{"compound": "ordered Cd0.5Hg0.25Zn0.25S", "space_group": "Pm", "system": "ordering with Pm symmetry, 46% of pairs unlike", "method": "r²SCAN", "ΔE relative to the Pm ordered structure (62% unlike pairs) [meV atom⁻¹]": -1.433}
{"compound": "EuZnSbF", "space_group": "P4/nmm", "system": "+2.25% shear strain between [001] and [100]", "method": "GGA-PBEsol", "computed Eg [eV]": 0.00}
{"compound": "CoGa2Al6", "space_group": "P-62m", "method": "GGA-PBEsol", "N(E) within ~0.2 eV of EF [states/eV per atom]": 0.288, "shear modulus (VRH average) [GPa]": 44.69, "modulus of elasticity (Hill average) [GPa]": 114.8, "second-order elastic constant C11 [GPa]": 175.2, "second-order elastic constant C12 [GPa]": 49.92, "second-order elastic constant C13 [GPa]": 68.40}
{"compound": "YPd2Al", "space_group": "P63/mmc", "system": "+2% biaxial strain in (0001), no Poisson relaxation", "method": "r²SCAN", "avg. NN distance rNN [Å]": 2.730, "minimum distance from Pd to its nearest neighbors [Å]": 2.651, "d_max from Pd to its first coordination shell [Å]": 3.202}